r²SCAN+D3(BJ) predicts that alpha-As2Te3 (space group C2/m) has a mean distance from the Te site to its first shell of neighbours of 2.784 Å. DFT-r2SCAN gives Ba₄SiGeTe₄Se₄ (space group Pm, no. 6) a mean distance from the Te site to its first shell of neighbours of 2.532 Å. DFT-r2SCAN gives Pb₂GeSiTe₈ (space group C2/m, no. 12) a mean distance from the Te site to its first shell of neighbours of 3.001 Å.